Simulation summary

When a freestanding sheet of GaS (gallium(II) sulfide) (+1.5% uniaxial strain in its plane, at right angles to a shortest lattice vector) is calculated with GGA-PBEsol, the height between the outermost atoms is 4.596 Å, the longest distance from Ga to its first shell of neighbours is 2.435 Å and the transverse strain in the plane is -0.348 %.